Calculated properties

rev-vdW-DF2 predicts that the reaction Co(iPr-amd)* → Co(CH3CH(CH3)NC(CH2)NCH(CH3)CH3)* + H* on Si-terminated CoSi2(111) (iPr-amd: N,N'-diisopropylacetamidinate) (remark: this method missed its lab check) has an activation barrier relative to the adsorbed reactant of 1.62 eV. RPBE//rev-vdW-DF2 predicts that MoO$_2$(CH$_3$)F* → MoO$_2$F* + CH$_3$* on Mo(110) has an activation barrier relative to the adsorbed reactant of 0.22 eV. rev-vdW-DF2 gives the decomposition CH$_3$NHCH* → CH$_3$NHC* + H* over MnP-structured RhSi (011), Si termination, axes b < a < c (remark: this method missed its lab check) an activation barrier relative to the adsorbed reactant of 1.42 eV. optB88-vdW//rev-vdW-DF2 predicts that the surface reaction Al(acac)(ads) → Al(ads) + acac(ads) on Co(0001) (acac: acetylacetonate) (remark: the same calculation in rev-vdW-DF2 missed its lab check; the barrier may be far too high, as the path may not begin at the reactant's lowest pose) has an activation barrier relative to the adsorbed reactant of 1.75 eV. optB88-vdW//rev-vdW-DF2 predicts that the reaction COOH* → COH* + O* on Ir(211) (remark: the same calculation in rev-vdW-DF2 missed its lab check) has an activation barrier relative to the adsorbed reactant of 1.55 eV. rev-vdW-DF2 predicts that the reaction AlH2(Cp)* → AlH2* + (Cp)* on Al-terminated Al3Ta(110) (remark: this method missed its lab check) has an activation barrier relative to the adsorbed reactant of 0.91 eV and an E$_{TS}$ − E(gas-phase reactant) of -1.59 eV. rev-vdW-DF2 gives the reaction cyclo[CCCHCHCH]* → CHCHCHCC* on Al-terminated θ-CuAl2(001) (remark: this method missed its lab check; the surface itself rearranges) an activation barrier relative to the adsorbed reactant of 1.67 eV. r2SCAN+rVV10//rev-vdW-DF2 gives the reaction Rh(Me-amd)(CO)2* → Rh(Me-amd)(CO)* + CO* on Al/Rh-terminated RhAl(110) (Me-amd: N,N'-dimethylacetamidinate) (remark: the same calculation in rev-vdW-DF2 missed its lab check) an activation barrier relative to the adsorbed reactant of 0.53 eV and an E$_{TS}$ − E(gas-phase reactant) of -2.89 eV. rev-vdW-DF2 gives CH$_3$N(CH$_2$)CH$_3$(ads) → CH$_3$N(CH)CH$_3$(ads) + H(ads) on NiAl(110) with mixed Al/Ni termination (remark: this method missed its lab check) an activation barrier relative to the adsorbed reactant of 0.70 eV. rev-vdW-DF2 gives the reaction CH3CH2CH* → CH3CH2C* + H* on Si/Ti-terminated C54-TiSi2(131) (axes a < b < c) (remark: this method missed its lab check) an activation barrier relative to the adsorbed reactant of 0.82 eV. optB88-vdW//rev-vdW-DF2 predicts that the reaction Rh(acac)* → Rh* + acac* on Rh(111) (acac: acetylacetonate) (remark: the same calculation in rev-vdW-DF2 missed its lab check; the saddle has no imaginary mode on a rigid slab) has an activation barrier relative to the adsorbed reactant of 0.59 eV. RPBE//rev-vdW-DF2 predicts that loss of one H atom from adsorbed SiHN(CH$_3$)$_2$ to the surface, forming SiN(CH$_3$)$_2$* and H*, on Si-terminated NbSi$_2$(10$\bar{1}$2) (remark: the top lies below the separated reactants or products) has an activation barrier relative to the adsorbed reactant of -0.07 eV. rev-vdW-DF2 predicts that the reaction Ir(CH2CHCH2)(CO)* → Ir(CH2CHCH2)* + CO* on Si-terminated IrSi(011) (axes b < a < c) (remark: this method missed its lab check; the barrier may be too low, as DFT didn't follow the whole path) has an activation barrier relative to the adsorbed reactant of 0.84 eV. r2SCAN+rVV10//rev-vdW-DF2 predicts that CH$_3$CCH$_2$N(CH$_3$)CH$_3$* → N(CH$_3$)$_2$* + CH$_3$CCH$_2$* on Ni/Si-terminated NiSi(111) (remark: the same calculation in rev-vdW-DF2 missed its lab check) has an activation barrier relative to the adsorbed reactant of 1.14 eV. r2SCAN+rVV10//rev-vdW-DF2 gives dissociation of adsorbed CH$_3$C(CH$_2$)NH$_2$ into adsorbed CH$_2$C(CH$_2$)NH$_2$ and an adsorbed H atom on Ni-terminated δ-Ni$_2$Si(100) (axes b < a < c) (remark: the same calculation in rev-vdW-DF2 missed its lab check) an activation barrier relative to the adsorbed reactant of 0.96 eV and an E$_{TS}$ − E(gas-phase reactant) of -1.17 eV. RPBE//rev-vdW-DF2 predicts that the surface reaction CH$_2$CHCC(ads) → CHCHCC(ads) + H(ads) on the Mo/N-terminated (001) plane of β-Mo$_2$N (remark: the program warned about an electronic state) has an activation barrier relative to the adsorbed reactant of 0.67 eV. RPBE//rev-vdW-DF2 gives the elementary step CH$_3$C(C)C(CH$_3$)O* + * → CH$_3$C(C)C(CH$_2$)O* + H* on Ru(0001) an activation barrier relative to the adsorbed reactant of 0.90 eV. optB88-vdW//rev-vdW-DF2 gives loss of one F atom from adsorbed SiH$_2$F to the surface, forming SiH$_2$* and F*, on Si-terminated TaSi$_2$(10$\bar{1}$2) (remark: the same calculation in rev-vdW-DF2 missed its lab check; the surface itself rearranges) an activation barrier relative to the adsorbed reactant of 0.27 eV. RPBE//rev-vdW-DF2 predicts that the reaction Si2H6* → SiH3SiH2* + H* on Si-terminated tetragonal MoSi2(112) precovered with 7.3 O per nm² (1.24 nm² cell) (remark: the surface itself rearranges; the layer rearranges into a lower form than its reference; the layer has a lower arrangement that the search missed; counts from the reactant's rearranged layer; may include a further rebuilding of the surface; a lower path may have been missed; the reactant is unbound in this method, so this means little) has an activation barrier relative to the adsorbed reactant of 0.50 eV. r2SCAN+rVV10//rev-vdW-DF2 predicts that the elementary step CH$_3$C* → CH$_3$* + C* on IrAl(110) with mixed Al/Ir termination (remark: the same calculation in rev-vdW-DF2 missed its lab check) has an activation barrier relative to the adsorbed reactant of 2.19 eV. RPBE//rev-vdW-DF2 predicts that the reaction Hf(NH)I* → HfNI* + H* on Hf/N-terminated HfN(100) (remark: the program warned about an electronic state; the barrier may be too low, as DFT didn't follow the whole path) has an activation barrier relative to the adsorbed reactant of 1.09 eV. rev-vdW-DF2 gives the reaction Ti(CH3CH(CH3)O)* → Ti* + CH3CH(CH3)O* on N/Ti-terminated TiN(100) (remark: this method missed its lab check) an activation barrier relative to the adsorbed reactant of 1.44 eV. r2SCAN+rVV10//rev-vdW-DF2 gives the reaction TaCp(CO)* → Ta(Cp)* + CO* on N-terminated ε-TaN(10-11) (remark: the same calculation in rev-vdW-DF2 missed its lab check; an earlier saddle may be higher) an activation barrier relative to the adsorbed reactant of 1.56 eV. optB88-vdW//rev-vdW-DF2 gives the reaction Co(CH3NC(CH3)NCH2)* → Co* + CH3NC(CH3)NCH2* on Co/Si-terminated CoSi(100) precovered with 6.8 SiCl per nm² (1.17 nm² cell) (remark: the same calculation in rev-vdW-DF2 missed its lab check on clean surfaces' barriers; the layer has a lower arrangement that the search missed; the saddle has no imaginary mode on a rigid slab; the layer rearranges into a lower form than its reference) an activation barrier relative to the adsorbed reactant of 0.24 eV. optB88-vdW//rev-vdW-DF2 gives the reaction Co(Me-amd)2* → Co(Me-amd)* + Me-amd* on Al/Co-terminated CoAl(110) (Me-amd: N,N'-dimethylacetamidinate) (remark: the same calculation in rev-vdW-DF2 missed its lab check; DFT didn't follow the whole path) an activation barrier relative to the adsorbed reactant of 0.43 eV and an E$_{TS}$ − E(gas-phase reactant) of -3.17 eV. r2SCAN+rVV10//rev-vdW-DF2 gives the surface step SiClF$_2$(ads) → SiF$_2$(ads) + Cl(ads) on CsCl-structured RuSi(110) with mixed Ru/Si termination (remark: the same calculation in rev-vdW-DF2 missed its lab check) an activation barrier relative to the adsorbed reactant of 0.83 eV. optB88-vdW//rev-vdW-DF2 gives the reaction CH2NH2* → CHNH2* + H* on Cu(111) (remark: the same calculation in rev-vdW-DF2 missed its lab check) an activation barrier relative to the adsorbed reactant of 1.10 eV. optB88-vdW//rev-vdW-DF2 predicts that the reaction AlH2(N(CH3)2)* → AlH2* + N(CH3)2* on Al-terminated γ-TiAl(110) (remark: the same calculation in rev-vdW-DF2 missed its lab check) has an activation barrier relative to the adsorbed reactant of 0.85 eV and an E$_{TS}$ − E(gas-phase reactant) of -1.40 eV. RPBE//rev-vdW-DF2 gives CH$_2$CCH$_2$* → CH$_2$C* + CH$_2$* on Si-terminated tetragonal WSi$_2$(112) (remark: the surface itself rearranges) an activation barrier relative to the adsorbed reactant of 0.88 eV and an E$_{TS}$ − E(gas-phase reactant) of -0.39 eV. RPBE//rev-vdW-DF2 gives the elementary step BCl$_2$* + * → BCl* + Cl* on W(110) an activation barrier relative to the adsorbed reactant of 0.05 eV. rev-vdW-DF2 gives the elementary step CH$_3$CH(CH$_3$)NC* + * → CH$_3$CH(CH$_2$)NC* + H* on Ni(111) (remark: this method missed its lab check) an activation barrier relative to the adsorbed reactant of 0.93 eV. rev-vdW-DF2 predicts that loss of one H atom from adsorbed CH$_3$C to the surface, forming CH$_2$C* and H*, on Al-terminated Al$_3$Ti(110) (remark: this method missed its lab check) has an activation barrier relative to the adsorbed reactant of 0.68 eV.